orthorhombic platinum monosilicide (space group Pnma)
functional: optB86b-vdW
density of states within about 0.4 eV of the Fermi level: 0.247 states/eV per atom